Calculated properties

Task: estimate the r2SCAN+rVV10 with HSE06 band edges result for tetragonal CuInS₂(103) on top of tetragonal CuGaSe₂(103), fit 3 (remark: not checked against measurements).
Answer: VBO (CuInS₂ relative to CuGaSe₂) -0.22 eV and CBO (CuInS₂ relative to CuGaSe₂) -0.39 eV